DFT results

According to r²SCAN+U+rVV10, CoFeBr₆ (C2/m) has a density of states effective mass for electrons of 5.2 m_e, an effective DOS N_c (T = 300 K) of 2.9e+20 per cm³, an energy separation to the next conduction band of the same spin of 0.00 eV, a valence-band hole effective mass of 3.0 m_e, a m_dh* of 3.7 m_e and an effective density of states in the valence band at 300 K of 1.8e+20 per cm³.
At the r²SCAN level, TaRh₃Al₂ (P4/mmm) shows a L* value of 79, an a* value of -4, a yellowness (b*) of 7 and a C* value in CIELAB color space of 8.
According to r²SCAN, Zr₅Ru₄Cu (P4/mmm) has an ε″ (interband, 0.5 eV) of 44, an ε″ (interband, 0.75 eV) of 38, an ε″ (interband, 1 eV) of 31, an ε″ (interband, 1.25 eV) of 33, an ε″ (interband, 1.5 eV) of 29 and an ε″ (interband, 2 eV) of 22.
At the r²SCAN+rVV10 level, K2LiSrBr5 (Cmc21) shows an absolute value of the nuclear quadrupole coupling constant of strontium of 17.8 MHz and a highest nuclear quadrupole resonance frequency of strontium of 2.75 MHz.
According to r²SCAN+U shifted to the HSE06 gap, Ca₂TaMoO₆ (P2₁/m) has a calculated optical absorption onset relative to E_g of 0.18 eV, a direct absorption edge (α = 10 μm⁻¹) of 2.68 eV, an α at 589 nm (direct transitions only) of 0.00 per μm and a photovoltaic efficiency limit of a 0.5 μm film from direct optical transitions of 11.0 %.
According to r²SCAN+rVV10, PdGa₂I₈ (C2/m) has a m_e* of 4.60 m_e.
At the HSE06 level, Ni₅O₈ (R3̄m) shows a largest magnitude of the magnetisation integrated over one Ni-centred atomic sphere of 1.70 μ_B.
At the HSE06 level, C20H16Cl6N4O4 (P-1) shows a calculated bandgap energy of 1.5 eV.
At the r²SCAN+rVV10 level, Ca₂S (R3̄m) shows a volume-specific absorption cross-section σ_abs/V of a small sphere in H₂O (400–700 nm) of 25 μm²/μm³ and a volume-specific absorption cross-section σ_abs/V of a small sphere in H₂O (700–1350 nm) of 23 μm²/μm³.
At the r²SCAN level, Ag₄InSb (F4̄3m) shows an atomic volume of 20 Å³ per atom.
According to r²SCAN, WMo (P2₁/m) has an average Bader charge of W of -0.11 e and an average Bader charge of Mo of 0.11 e.
According to r²SCAN, Zr₆As₂O (C2/m) has an ε″ (interband, 3 eV) of 13 and an ε″ (interband, 5 eV) of 10.